r²SCAN predicts that the (010) surface of Hg-Bi compound Hg₈Bi in P1̄ has a specific surface energy of 0.3 J/m².
band alignment in G0W0 (on r2SCAN's bands) predicts that the (010) surface of potassium lithium aluminum phosphide K₂LiAlP₂ in Ibam has an E_vac − E_VBM at the G0W0 level of 2.74 eV and an electron affinity χ at the G_0W_0 level of -0.49 eV.
r²SCAN gives the bismuth scandium telluride BiSc₆Te₃ in P2₁/m an atomic volume of 26 Å³ per atom.
r²SCAN gives the (101) surface of W2CuAl5 in P4/mmm an electron work function of 4.6 eV.
r²SCAN gives the (110) surface of lithium titanium oxide Li₂Ti₃O₇ in P2₁/m a specific surface energy of 0.8 J/m².
r²SCAN gives the Na-Cu-Al compound NaCu₂Al₃ in P6/mmm a K_0 of 77 GPa.
r2SCAN+rVV10 predicts that the (010) surface of wurtz-stannite Li₂CdGeS₄ has an electron affinity (semilocal DFT) of 3.31 eV and a semilocal IP of 6.26 eV.
r2SCAN+rVV10 predicts that the hafnium nickel antimonide Hf₆NiSb₂ in P6̄2m has a K_0 of 137 GPa.
r²SCAN gives the Ti-W-Re compound Ti₂WRe in Fm3̄m a volumetric mass density of 12.59 g/cm3, an energy relative to the most stable decomposition products of 155 meV per atom, an E_coh per atom of 6.35 eV per atom and a DOS at E_F of 1.40 per eV per atom.
r²SCAN gives the La-Ni-Cu compound LaNi₂Cu₃ in P6/mmm a magnetic moment of 0.0 μB/atom.
r²SCAN gives the erbium molybdenum carbide ErMoC₂ in Pnma an atomic volume of 13 Å³ per atom.
r²SCAN predicts that Ca₁₆Sn₁₅AsO₄₈ in P1̄ has a magnetic moment of 0.0 μB/atom.